First-principles data

* orthorhombic nickel monosilicide (Pmmn): hybrid DFT (HSE06) density of states within about 0.2 eV of the Fermi level 0.148 states/eV per atom
* tetragonal TiWSi (P4/nmm): RPA@r2SCAN energy of formation -0.35 eV per atom
* trigonal Zr$_{2}$PtS$_{6}$ (P$\bar{3}$m1), +1% uniaxial strain along [1-100]: rVV10 computed band gap 0.51 eV
* orthorhombic TaHfV$_{2}$N$_{4}$ (Pmm2), on the lattice of TaNbV2N4: DFT (PBEsol) density of states within about 0.2 eV of the Fermi level 0.510 states/eV per atom